Computed values

We ran DFT-PBEsol on Ca<sub>8</sub>N<sub>2</sub>Bi<sub>2</sub>TeSe [Amm2] and found that its transverse speed of sound in a polycrystal is 2.614 km/s and its elastic Debye temperature is 294.2 K.
We ran PBEsol on HSE06 bands + SOC on AlSiP [P3m1] and found that its electron mobility at 300 K (mean over directions) is 527.3 cm²/(V s), its electron mobility at 300 K (in the basal plane) is 506.1 cm²/(V s), its electron mobility at 300 K (along c) is 569.6 cm²/(V s), its hole mobility at 300 K (mean over directions) is 137.7 cm²/(V s), its hole mobility at 300 K (in the basal plane) is 195.1 cm²/(V s) and its hole mobility at 300 K (along c) is 22.95 cm²/(V s).
We ran DD-r2SCANH+SOC on BaZnOSe [P63mc] and found that its calculated band gap is 3.67 eV.
We ran DFT-PBEsol on FeMnPt<sub>3</sub>Ni<sub>4</sub> [Imm2] and found that its formation energy is -0.14 eV/atom.